Compound & Space group & Case & Method & Remark & Result \\
\hline
the aqueous reaction HF + Si(OH)3(CH2SiH3) → SiH3(CH3) + SiF(OH)3 & - & undissociated molecules at 1 mol/L in pure water, no explicit solvent & ωB97M-V/C-PCM//B3LYP-D4 & checked against only a few measurements & reaction free energy at 25 °C -133.5 kJ/mol \\
δ-TiN & - & B(N) center & RPBE & not checked against measurements & V_rel 3.2 Å³; formation energy sensitivity to equibiaxial tensile strain in the (001) plane, ∂E_form/∂ε -81 meV/%; dE_f/dε (uniaxial stress ∥ [100], tensile ε > 0) -33 meV/% \\
the gas-phase dissociative ionization e⁻ + Zn(OH)(hfac) → Zn(hfac)⁺ + OH + 2 e⁻ & - & hfac: hexafluoroacetylacetonato & B2GP-PLYP-D3(BJ)//ωB97X-D3(BJ) & not checked against measurements & thermodynamic threshold energy at 0 K 11.94 eV \\
amorphous SiCN:H dielectric whose H atomic fraction is 39% (represented by Si36N22C28H54) & - & one Xe atom, at rest in the lowest-energy site of one cell, centered 2.11 Å from the nearest atom of the pristine glass, shortest contact Xe–H 2.76 Å & r²SCAN+rVV10 & the glass is a bond-switching model & xenon partial charge from Bader analysis 0.03 e; greatest distance moved by any atom of the glass 0.80 angstrom; E_strain (glass) 0.22 eV \\
initially bare m-ZrO2(-111) after adsorption of 10.5 HF/nm² & - & removal of one surface atom as H2O(g), 1.33 nm² slab cell & r²SCAN+rVV10 & not checked against measurements; a rebuilt layer, which a real surface needn't reach; an upper bound & ΔE_removal at the most favorable site found, with any ligands drawn from the surface 0.99 eV \\
reaction Ti(C6H6)2* → Ti(cyclo[CCHCHCHCHCH])(C6H6)* + H* on Si-terminated C49-TiSi2(021) (axes a < c < b) & - & - & harmonic transition-state theory on RPBE//rev-vdW-DF2 & the reactant is unbound in this method, so this means little & 200 °C forward rate constant, log10(k/s⁻¹) 1.1; 300 °C forward rate constant, log10(k/s⁻¹) 3.0; 400 °C forward rate constant, log10(k/s⁻¹) 4.3 \\
rutile cell of 8 TiO2 formula units with 1 Ti replaced with Al and 1 H inserted interstitially & - & (110) film, 0% biaxial misfit strain, most stable of the configurations tested, P1 phase, ideal rutile frame with a ≤ b, mechanically clamped single domain at 0 K & PBEsol & the same calculation in r2SCAN+rVV10 missed its lab check; seems to include a switch that may be irreversible; the cell is polar, so this may be a frozen ferroelectric's response; undoped rutile TiO2 comes out much too soft & cross-plane relative permittivity ε_r from the D–E chord between ±1 MV/cm 151; through-thickness polarization induced by a 1 MV/cm field (polarity with the weaker response) 6.89 μC/cm2; out-of-plane energy storage density at 1 MV/cm (stiffer polarity) 3.25 J/cm³ \\
β-Si3N4(0001) bearing 6.0 NH2 groups and 6.0 NH groups per nm² & - & reaction N-H* + Ru(EtCp)2 → N-Ru(EtCp)* + EtCpH (first ligand exchange), in-plane supercell area 1.50 nm² & r²SCAN+rVV10 & this method missed its lab check on barriers & E_a from the adsorbed state 2.93 eV; E_TS − E(separated reactants) 2.19 eV; activation energy of the reverse reaction starting from the adsorbed products 0.68 eV; overall energy barrier including desorption (largest rise from any state to a later one) 2.93 eV \\
amorphous SiOCN with 11% H (modelled as Si40O40N18C10H14) & - & one He atom & transition-state theory on PBE0-D3(BJ) on r²SCAN+rVV10 geometries & not checked against measurements; the glass is a bond-switching model; uncertain by an order of magnitude or more; a real film may be far more permeable & log10 of the permeation coefficient in mol/(m·s·Pa) (low-pressure limit, 25 °C, median of 5 cells) -16.4; log10 of the permeation coefficient in mol/(m·s·Pa) (low-pressure limit, 200 °C, median of 5 cells) -15.2; log10 of the permeation coefficient in mol/(m·s·Pa) (low-pressure limit, 400 °C, median of 5 cells) -14.5 \\
the gas-phase reaction Al(hfac)3 → Al(hfac)2 + hfac & - & hfac: hexafluoroacetylacetonato & a collision-limit estimate on ωB97M-V//PBE0-D3(BJ) & not checked against measurements; the program warned about an electronic state & log10(k∞,max/s⁻¹) at 200 °C -29.3; log10(k∞,max/s⁻¹) at 300 °C -20.4; log10(k∞,max/s⁻¹) at 400 °C -14.1 \\
elementary step Me-amd_ads + H2O_ads → HMe-amd_ads + OH_ads on the (111) facet of Ni & - & HMe-amd: N,N'-dimethylacetamidine, Me-amd: N,N'-dimethylacetamidinate & r²SCAN+rVV10//rev-vdW-DF2 & the same calculation in rev-vdW-DF2 missed its lab check & activation barrier from reactants adsorbed at infinite separation 0.37 eV \\
aqueous species VO(H2O2)(O2)(H2O)3⁺ & - & distorted pentagonal bipyramidal, singlet, ligand bound by 2 O and 1 OH, protonated at O and coordinated O; ligand, in any protonation state: peroxide & ωB97M-V/SMD//B3LYP-D4 with no outer waters & - & IAO charge on V 1.41 e; IAO charge on the H2O2 ligand 0.19 e; IAO charge on the O2 ligand -0.71 e; IAO charge per coordinated H2O (avg.) 0.18 e; IAO charge q(O) of the oxo group -0.43 e; max q_IAO(H) 0.454 e \\
C36 NbZn2 & P63/mmc & - & RPBE//rev-vdW-DF2 & not checked against measurements & harmonic formation free energy at 200 °C -0.092 eV/atom; harmonic formation free energy at 300 °C -0.083 eV/atom; harmonic formation free energy at 400 °C -0.074 eV/atom \\
diamond cubic Si & - & Ag(i) center, charge +1, defect conc. 1E20 cm-3, w/o free-carrier scattering & HSE06 (partly with r²SCAN force constants) + T-matrix and Boltzmann transport & the same calculation in r2SCAN missed its lab check on dopants that give free carriers & κ_L at 200 K 90.4 W/m-K; κ_L at 400 K 54.3 W/m-K; κ_L at 600 K 40.0 W/m-K \\
alpha-quartz SiO2 & P3221 & O(i)-C(Si) complex, charge +1, C1 symmetry, atom: the defect's O, with 1 O as neighbours & r2SCAN & - & highest local vibrational mode (LVM) frequency with only this atom allowed to move 836 cm⁻¹; Einstein wavenumber along the intermediate principal axis (all other atoms fixed) 227 cm⁻¹; lowest principal Einstein frequency of the atom with the rest of the lattice held fixed 152 cm⁻¹ \\
Si0.5Ge0.5(100)-p(2×2) (clean, asymmetric-dimer model) & - & Si atom (in C3H9Si; bonded to 3 C, and to Ge of the surface) of reacted SiMe3Cl (split into C3H9Si (on Ge) and Cl (on Si)), coverage 0.82 × 10¹⁴ cm⁻² & PBEsol ΔSCF on r²SCAN+rVV10 geometries & not checked against measurements; one random arrangement of the alloy; other products may be lower & Si 2p3/2 XPS chemical shift vs. Si bonded to 3 C and one Cl in gas-phase TMCS -2.13 eV \\
gas-phase reaction Cu(hfac)(SMe2) → Cu(hfac) + Me2S & - & hfac: hexafluoroacetylacetonato & r²SCAN-D4//PBE0-D3(BJ) & this method missed its lab check & DH_298 (bond dissociation enthalpy) 168.8 kJ/mol \\
gas-phase dissociative ionization e⁻ + Cu(acac)(NCMe) → Cu(acac) + MeCN⁺ + 2 e⁻ & - & NCMe: acetonitrile, acac: acetylacetonato & ωB97M-V//ωB97X-D3(BJ) & not checked against measurements & thermodynamic threshold energy at 0 K 12.96 eV \\
amorphous InGaZnO_x (In/Ga/Zn molar ratio 4/2/3) & - & O atom (bonded to 2 In, 2 Ga and 1 Zn; 3.41 Å from the defect) at interstitial H (charge +1; as a hydroxyl; nearest metals Ga at 2.5 Å, In at 2.5 Å, In at 2.6 Å, Ga at 2.7 Å and In at 2.8 Å) & r2SCAN & not checked against measurements; a learned potential made the glass; without the cell's charged background, about 0.2 eV higher per unit of positive charge; with the core hole its sign may differ & initial-state O 1s binding energy relative to the average for oxygen in the defect-free film -0.18 eV; initial-state chemical shift of the O 1s XPS binding energy from the same atom's defect-free value 0.02 eV \\
WC & P-6m2 & free-standing 1.85 nm thick (0001) film, 13 atomic layers, both faces W-terminated & r2SCAN & - & N(E_F) 0.153 states/(eV atom) \\
reaction of Rh(CH2CHCH2)3 with N2H4 to form Rh(CH2CHCH2)2(NH2NH) and CH3CHCH2 in the gas phase & - & - & PBE0-D3(BJ)//ωB97X-D3(BJ) & the same calculation in ωB97M-V missed its lab check on activation energies & enthalpic barrier at 298 K from infinitely separated reactants along the singlet reaction path 52.2 kJ/mol \\
gaseous In(C7H13N2)(Me)2 (C7H13N2 has SMILES CN=C(C)C=C(C)[N-]C) & - & from the crystal with space group P21212, hypothetical packing copied from the Al analogue & rev-vdW-DF2 & - & molecular dipole moment 1.67 D; average In-N bond distance 2.205 angstrom; average In-C bond distance 2.180 angstrom \\
dissociation of adsorbed CH4 into CH3* and H* on Si-terminated CoSi2(111) & - & - & optB88-vdW//rev-vdW-DF2 & the same calculation in rev-vdW-DF2 missed its lab check; the barrier may be too low, as DFT didn't follow the whole path & energy barrier for the surface reaction from the adsorbed initial state 1.40 eV; apparent activation barrier, referenced to the gas-phase reactant 1.24 eV \\
H-terminated 4H-SiC(0001) (one H per surface Si atom) & - & etch step (*C)SiH3 + H(g) → *CH + SiH3(g) (H• breaking the last Si-C back bond, from the C side; once the site has reacted with 2 H2), A_cell = 0.98 nm² & r²SCAN+rVV10 & on the hexagonally stacked one of this polytype's two terraces & computed thin-slab bandgap (before the etch step, surface states included) 2.81 eV \\